- intermetallic UPt4Cd (F-43m): r²SCAN (remark: not the ground state; doubtful) volume 18.2 Å³ per atom